At the DFT-PBEsol level, Hf2ZrTiN2 [Amm2] shows an average volume per atom of 14.5 Å3/atom.